- 4H-SiC, gallium incorporated on the silicon sublattice paired with vanadium incorporated on the silicon sublattice, 4H polytype, charge 0, on the Si site with 4 C at 1.89 to 1.90 Å and the Si site with 4 C at 1.88 to 1.89 Å, atom: Ga with 4 C at 1.98 to 2.05 Å, part of the defect: PBEsol ΔSCF on r2SCAN geometries (remark: such values missed their lab check, which had only other elements) ΔEB(Ga 2p) relative to Ga_Si (q = -1) 0.58 eV
- HfZrO4 (Pc), La on Zr's site next to Y on Hf's site, polar orthorhombic phase, Hf and Zr in alternate (001) planes, charge -1, spin 1/2, about C1 symmetry, nucleus: Zr with 7 O at 2.03 to 2.31 Å, 2.13 Å from the atom with the most spin: PBEsol on HSE06 geometries (remark: this charge is never the stable one; the isotropic part lacks core polarization) b(⁹¹Zr) (axial hf coupling, A∥ = a + 2b) -1.16 MHz
- hydroxylated wurtzite ZnO(10-10) (OH_t 3.0 nm⁻², OH_br 3.0 nm⁻², H₂O 3.0 nm⁻²), surface Zn atom (bonded to 3 O, and to Cl of the adsorbate; 1.6 Å below the adsorbate-free surface's top heavy atom) beside reacted MoO2Cl2 (split into ClHMoO3 (with OH from the slab, with no bond to the surface) and Cl (on Zn)), adsorption density 0.75 nm⁻²: r2SCAN ΔSCF on r2SCAN+rVV10 geometries (remark: its lab check passed, but had no case like this; its calibration, in a metal, may not carry over; other products may be lower) BE(Zn 2p3/2) relative to E_vac of the surface prior to adsorption (single-line experimental calibration) 1026.27 eV
- product complex of the gas-phase protolysis NiCp2 + HBr → NiCpBr + CpH, S = 1: ωB97X-D3(BJ) H-C bond distance (bond that forms during the reaction) 1.10 Å, Mayer bond order of the H–C bond formed in the reaction 0.91
- [NbO(C₃H₂O₄)(C₃H₃O₄)(H₂O)₂]⁰(aq), distorted pentagonal bipyramidal, singlet, ligand bound by 4 carboxyl O, protonated at carboxyl O; ligand, in any protonation state: malonate: ωB97M-V/SMD//B3LYP-D4 with no outer waters net atomic charge of niobium from intrinsic atomic orbitals 1.82 e, partial charge of the coordinated C₃H₂O₄ group in the intrinsic atomic orbital basis -1.14 e, partial charge of the coordinated C₃H₃O₄ group in the intrinsic atomic orbital basis -0.41 e, average net charge per water ligand from IAO population analysis 0.15 e, IAO partial charge on the oxo oxygen -0.58 e, q_IAO(most positive H) 0.447 e
- (101) surface of α-cristobalite SiO₂ with a single-silanol density of 4.9 nm⁻², C atom (in C3H9O4Si; bonded to 2 H, O and C) of the adsorbed product of the step O-SiHMe(OEt)* + O3 → O-SiH(OEt)(OOOMe)* (earlier: SiHMe(OEt)2 binds at O-H and loses OEt as EtOH), adsorption density 0.61 nm⁻²: HSE06 ΔSCF on r2SCAN+rVV10 geometries (remark: its lab check passed, but had no case like this; the product may have lower forms) BE(C 1s) relative to E_vac of the surface prior to adsorption (single-line experimental calibration) 292.38 eV
- alpha-Al2O3 (R-3c), interstitial Rh, charge +2, spin 1/2, about Ci symmetry, nucleus: Al with 6 O at 1.80 to 2.10 Å, 2.86 Å from the atom with the most spin, mean of 2 alike: PBEsol on HSE06 geometries (remark: the isotropic part lacks core polarization) ²⁷Al Fermi contact coupling A_iso -2.64 MHz, b(²⁷Al) = (A∥ − A_iso)/2 0.64 MHz
- amorphous multicomponent oxide with In, Ga and Zn cations in a mole ratio of 1:3:2, O atom (bonded to 2 Ga and 1 Zn; 2.81 Å from the defect) at interstitial H (charge -1; as H on metal; nearest metals Ga at 1.6 Å, Zn at 2.3 Å, Zn at 2.4 Å, Ga at 2.7 Å and Zn at 3.1 Å): HSE06 on r2SCAN geometries (remark: such values missed their lab check; a learned potential made the glass; usually not the lowest form at this charge; the sign means little, as η is near 1) ¹⁷O QCC (C_Q) -3.31 MHz
- gaseous Ga(OH)(Me-amd)2, name: bis(N,N'-dimethylacetamidinato)(hydroxo)gallium: G0W0@ωB97X-D3(BJ)//ωB97X-D3(BJ) (remark: not checked against measurements) vertical ionization energy from occupied level 26 (counted from the HOMO, degenerate levels as one) 24.6 eV, vertical ionization energy from occupied level 27 (counted from the HOMO, degenerate levels as one) 24.6 eV, vertical ionization energy from occupied level 28 (counted from the HOMO, degenerate levels as one) 26.4 eV, vertical ionization energy from occupied level 29 (counted from the HOMO, degenerate levels as one) 28.7 eV, vertical ionization energy from occupied level 30 (counted from the HOMO, degenerate levels as one) 29.0 eV
- beta-Ga₂O₃, molybdenum incorporated on the gallium sublattice (Mo(Ga)), Ga tetrahedral site, +1 charge state, 2 unpaired electrons, phonon–carrier scattering omitted, 1e20 defects cm⁻³: r2SCAN + T-matrix and Boltzmann transport (remark: this method missed its lab check on dopants that give free carriers; leaves out scattering by the defect's spin or reorientation) mode-averaged phonon scattering rate at 1.5 THz due solely to defect-induced mass disorder 0.066 ns⁻¹, mode-averaged phonon scattering rate at 2 THz due solely to defect-induced mass disorder 0.29 ns⁻¹, mode-averaged phonon scattering rate at 3 THz due solely to defect-induced mass disorder 2.6 ns⁻¹, mode-averaged phonon scattering rate at 4 THz due solely to defect-induced mass disorder 11 ns⁻¹, mode-averaged phonon scattering rate at 6 THz due solely to defect-induced mass disorder 8.9 ns⁻¹
- β-Si₃N₄(0001) with surface densities of 6.0 nm⁻² for NH₂ and 6.0 nm⁻² for NH, band of the antisymmetric Si-N stretch of NH bonded to two Si (one mode per cell) at the reacting site before the step Mo(CO)6 → Mo(CO)5* + CO, 1.5 nm² per periodic cell: DFT (PBEsol) (remark: not checked against measurements; less sure, as it couples to atoms that were held) IR band intensity per simulation cell (electric field along the surface normal) 3.2 km/mol
- Ir (Fm-3m), cleavage through a sheet of interstitial B in the (111) plane, 3.91 B per nm² or 1 per 4 primitive cells of the plane, neutral cell, cut between atomic planes 2.22 Å apart: DFT (r2SCAN) traction at a rigid opening displacement of 0.25 Å 30.4 GPa, traction at a rigid opening displacement of 0.45 Å 35.8 GPa, traction at a rigid opening displacement of 0.65 Å 33.7 GPa, traction at a rigid opening displacement of 0.9 Å 27.1 GPa, traction at a rigid opening displacement of 1.4 Å 13.9 GPa, traction at a rigid opening displacement of 2.2 Å 3.98 GPa
- 2H-AlN, lithium incorporated on the aluminum sublattice paired with titanium incorporated on the aluminum sublattice (Li(Al)–Ti(Al)), charge +1, spin 1, about C1 symmetry, nucleus: Al with 4 N at 1.87 to 1.90 Å, 3.18 Å from the atom with the most spin: hybrid DFT (HSE06) (remark: the ground state is unsure; the isotropic part lacks core polarization) smallest-magnitude principal value of the ²⁷Al hyperfine tensor -12.4 MHz, intermediate-magnitude principal value of the ²⁷Al hyperfine tensor -13.9 MHz, principal ²⁷Al hyperfine coupling of largest magnitude -14.2 MHz
- wurtzite Al₀.₆₇Sc₀.₃₃N(0001) capacitor with Ru(0001) electrodes under short-circuit boundary conditions, 8 cation planes thick, ordered alloy with zigzag chains of the rarer cation, hcp Ru strained to fit the film, abrupt single-domain model, with 2/3 N added for each outermost cation at its top interface: PBEsol with a finer k-mesh on r2SCAN+rVV10 geometries (remark: not checked against measurements) net energy change on reversing the polarization from down to up -1.89 J/m2
- amorphous Ga-Zn mixed oxide with a molar Ga-to-Zn ratio of 1:1, O atom (bonded to 1 Ga and 2 Zn; 3.36 Å from the defect) at interstitial H (charge +1; as a hydroxyl; nearest metals Ga at 2.4 Å, Zn at 2.6 Å, Ga at 3.2 Å, Zn at 3.4 Å and Zn at 3.6 Å): DFT (r2SCAN) (remark: not checked against measurements; a learned potential made the glass; includes a lasting rearrangement of the glass; without the cell's charged background, about 0.2 eV higher per unit of positive charge; with the core hole its sign may differ) ΔEB(O 1s, initial state) with respect to the pristine-film O average -0.35 eV, ΔEB(O 1s, initial state) with respect to the same site in the defect-free cell -0.07 eV
- ZnInGaO₄ (R3m, rhombohedral), phosphorus incorporated on the gallium sublattice (P(Ga)), ordered host, 1×10²⁰ defects per cm³ in charge state +2, at 300 K, within the RTA, excluding free-carrier scattering: PBEsol (partly with r2SCAN force constants) + T-matrix and Boltzmann transport (remark: the same calculation in r2SCAN missed its lab check on dopants that give free carriers; the defect's scattering is probably a little low; the real, disordered material conducts heat much less well) cutoff phonon mean free path for 50% accumulation of κ_lat 200 nm
- monoclinic ZrO2 (P21/c), Hf on Zr's site next to N on O's site, charge -1, on the O site with 4 Zr at 2.15 to 2.27 Å, atom: O with 2 Zr at 2.05 to 2.14 Å and 1 Hf at 2.11 Å, 2.1 Å from the defect: DFT (r2SCAN) O Bader charge q (ground state) -1.31 e, Bader charge difference Δq of O (defective minus pristine crystal) -0.01 e
- BeSe (F-43m, cubic), [110] tensile deformation with full transverse and shear relaxation: DFT (r2SCAN) (remark: on a coarse k-mesh that may miss the band edges) bandgap at the r2SCAN peak stress 1.77 eV
- V_N carrying 2 extra H atoms near the Si₃N₄ interface with the polar faces of GaN, distance from interface 1 1.4 Å, within GaN, (0001) Ga-face in contact with Si₃N₄: hybrid DFT (HSE06) (remark: one site in one model; a lower state of another sort isn't counted; not checked against measurements) binding energy of 2 H relative to free atoms (positive = bound), in charge state -1 before and after 3.60 eV
- clean (100) face of germanium with p(2×2)-ordered buckled dimers, band of the symmetric Hf-N stretch of N bonded to two C and Hf (mixed with the rock of CH3 bonded to N; symmetric N-C stretch of CH3 bonded to N; one mode per cell) at the reacting site after the step Hf(NMe2)4 → Hf(NMe2)3* + NMe2*, 1.3 nm² per periodic cell: r2SCAN+rVV10 (remark: not checked against measurements; the product may have lower forms) IR band intensity per simulation cell (electric field along the surface normal) 10 km/mol
- cleavage of the Si–O bond in Si(CH₃)F₂-OSiH₃, a molecular model of low-k organosilicate glass, by the F⁻ ion in water, 3 added explicit waters, c(etchant) = 1 mol/L, along the associative path: ωB97M-V/C-PCM//B3LYP-D4 (remark: this method missed its lab check; rough, as its top isn't a saddle) overall free-energy barrier ΔG‡ (25 °C, largest climb from the reactants or any earlier minimum) 75.9 kJ mol⁻¹, log10 of the Eyring rate constant per bond (s⁻¹) at 25 °C and 1 M etchant -0.5
- (111)-stacked superlattice of MgO and CaO, both in the sodium chloride structure, alternating 2 and 2 cation planes, zero stress: DFT (PBEsol) (remark: not checked against measurements) energy difference from 0.5 B1 MgO + 0.5 B1 CaO 159.9 meV per formula unit
- amorphous Ga-Zn oxide (Ga:Zn = 1:2), Zn atom (bonded to 4 O; 2.31 Å from the defect) at interstitial H (charge +1; as a hydroxyl; nearest metals Zn at 2.3 Å, Zn at 2.5 Å, Ga at 2.6 Å, Zn at 2.8 Å and Ga at 2.9 Å): DFT (r2SCAN) (remark: such values missed their lab check; a learned potential made the glass; includes a lasting rearrangement of the glass; the sign means little, as η is near 1) ⁶⁷Zn quadrupolar coupling constant C_Q 18.3 MHz, electric field gradient asymmetry parameter 0.99
- amorphous SiO₂ film on amorphous InGaZnO₄, added O atom (bonded to 2 Ga at 1.91 to 1.92 Å, 1 In at 2.10 Å and 1 Zn at 2.11 Å; 4.4 Å into the amorphous InGaZnO4 from the interface) at interstitial O (charge -2; 4.4 Å into the amorphous InGaZnO4 from the interface) in a stack: hybrid DFT (HSE06) (remark: one small model of the interface; atoms move off their sites) IAO-derived net atomic charge q(O) in the ground state -0.88 e
- reaction RuCp2* → Ru(cyclo[CCHCHCHCH])(Cp)* + H* on Al-terminated RuAl(100) precovered with 3.1 CH3CH(CH2)CH3 per nm², slab cell with a surface area of 1.61 nm²: harmonic transition-state theory on RPBE//rev-vdW-DF2 (remark: the saddle has no imaginary mode on a rigid slab; may be too fast, as any rise to the separated fragments isn't counted; the reactant is unbound in this method, so this means little) log10 kf(200 °C) in s⁻¹ -7.0, log10 kf(300 °C) in s⁻¹ -3.7, log10 kf(400 °C) in s⁻¹ -1.3
- the sublimation 1/2 Ga2(CH2SiMe3)4(OiPr)2(s) → GaC11H29OSi2(g) (CH2SiMe3 has SMILES C[Si](C)(C)[CH2-]), molecular crystal, space group P-1, 2 formula units per primitive cell, hypothetical packing copied from the In analogue: r2SCAN+rVV10//rev-vdW-DF2 (remark: the same calculation in rev-vdW-DF2 missed its lab check on differences between like compounds) energy of sublimation in the static-lattice approximation 172.6 kJ mol⁻¹, approximate solid-to-gas enthalpy change at 298 K (static energy change − 2RT) 167.7 kJ mol⁻¹
- a single Co adatom on Mo(110) with Ti in a quarter of its top layer: r2SCAN+rVV10 (remark: functionals disagree on its spin; the added element's arrangement is assumed) shortest adatom–Mo bond length at the saddle point of the hop with the lowest activation energy 2.37 Å, vertical distance above the clean surface's outermost atom at the saddle of the minimum-barrier hop 1.86 Å, Bader partial charge at the lowest-barrier hop's transition state -0.30 e, abs(μ_spin) on the adatom (Hirshfeld, easiest-hop saddle) 1.99 μB
- an extra Rh atom in silicon-rich hydrogenated amorphous silicon nitride (SiN:H) with 13% H, charge +3, mean over cells' lowest sites: DFT (r2SCAN) (remark: the glass is a bond-switching model) net magnetic moment (spin) 0.0 μB
- magnesium-doped c-BN (F-43m) (Mg on 6.25% of B sites, 5.3×10²¹ Mg atoms per cm³), periodic charge-neutral doping, pristine r2SCAN lattice constants, SOC not included: LAK on r2SCAN geometries (remark: not checked against measurements) energy shift upon doping of the lowest component of the split valence band maximum -1.017 eV, spectral weight of the lowest VBM-derived level 20 %, doping-induced shift of the second-lowest sublevel of the split valence band edge 0.351 eV, SW of the 2nd-lowest VBM sublevel 74 %
- gas-phase dissociative electron attachment e⁻ + CrCp(CO)2(NO) → CrCp(CO)(NO)⁻ + CO: r2SCAN-D4//ωB97X-D3(BJ) (remark: not checked against measurements; the double hybrid and the other functionals disagree) thermodynamic threshold energy at 0 K 0.63 eV
- Si dangling bond (backed by one Ge, one O and one Si) with added OH near the interface of SiO2 on Si0.5Ge0.5(001) strained to Si, in the Si₀.₅Ge₀.₅, 0.7 Å away from interface 2: HISS (remark: one site in one model; the site was built around H, so may be tight; a lower structure may be missing; not checked against measurements) OH-radical binding energy (bound if >0), q = 0 before and after binding 4.44 eV, OH dissociation energy to the free OH radical, Fermi level at the valence-band edge of Si₀.₅Ge₀.₅ 4.23 eV, Eb relative to an isolated OH radical (positive if bound), EF at midgap of Si₀.₅Ge₀.₅ 4.44 eV, binding energy (bound if positive) w.r.t. the free OH radical, n-type limit with EF at the CBM of Si₀.₅Ge₀.₅ 4.44 eV
- PtAl₂ (Fm-3m, cubic), free-standing [100] NW (diameter 0.47 nm), 6 atoms per unit cell, composition Al₄Pt₂, T = 300 K, transport along the wire axis: RPBE on rescaled r2SCAN geometries (remark: not checked against measurements) ballistic conductance at E − EF = -0.2 eV 1.01 G₀, ballistic conductance at E − EF = -0.1 eV 1.38 G₀, ballistic conductance at E − EF = +0.1 eV 1.90 G₀, ballistic conductance at E − EF = +0.2 eV 1.18 G₀